Computed values

According to r2SCAN+D4, Th2PN2H [Cmcm] has a calculated density of 8.54 g/cc and an energy relative to competing phases of 62 meV per atom.